First-principles data

SrAgPO4 in Cmcm, orthorhombic
functional: GGA-PBEsol
effective mass of electrons: 0.42 m0

Mg2SSe in Cm
functional: LDA
effective mass of electrons: 0.21 m0

HfZr4O10 in R-3m, at 9 GPa
functional: GGA-PBE
effective mass of electrons: 0.84 m0

Ti2Sn3O10 in Cmmm
functional: r²SCAN
effective mass of electrons: 0.90 m0

In8P5As3 in Pm, monoclinic
functional: r2SCAN+rVV10
effective mass of electrons: 0.04 m0

Ta2O5 in Cmmm, +1.6% uniaxial strain along [100], other dimensions held
functional: r²SCAN
remark: doubtful
effective mass of electrons: 0.43 m0

barium strontium zirconium oxide (BaSrZr2O6) in P4/mmm, tetragonal
functional: SCAN
effective mass of electrons: 0.51 m0

Li2SbNbO6 in R-3, rhombohedral, +1% [11-20] uniaxial strain
functional: GGA-PBEsol
remark: doubtful
effective mass of electrons: 0.72 m0